Computed values

[GW (G0W0 from r2SCAN)] indium sesquiselenide (In2Se3) in Imm2: calculated band gap = 1.41 eV [measured: In2Se3 (α): band gap 1.2 eV]
[r2SCAN+U] lithium iron orthosilicate (Li2FeSiO4) in Pmn21: distance to the next valence band of its spin = 0.00 eV
[r2SCAN+rVV10] AlC3Cl5NS2 in P-1: electron mass (at 11° from [10−1]) = 1.8 m_e, electron mass (at 17° from [101]) = 3.6 m_e, electron mass (at 3° from the normal to the ac plane) = 45 m_e
[DFT-r2SCAN] FeGe in Pnma: absorption of a small sphere in water (400 to 700 nm) = 15 μm²/μm³, absorption of a small sphere in water (700 to 1350 nm) = 5.1 μm²/μm³